DFT results

At the LAK level, In4GaAs5 in I-4 (remark: doubtful: it includes the strain energy of another functional's geometry) shows a formation energy per atom of -0.4 eV/atom.

According to DFT (r2SCAN), Zr₄VGe₃ (zirconium vanadium germanide) in I4/mcm has a formation energy per atom of -0.8 eV/atom.

According to hybrid DFT (HSE06), GaAl₂C (gallium aluminum carbide) in P6₃/mmc (remark: doubtful: it includes the strain energy of another functional's geometry) has a formation energy per atom of -0.1 eV/atom.

According to DFT (PBEsol), tristrontium dibismuthide in P3̄m1 has a formation energy per atom of -0.9 eV/atom.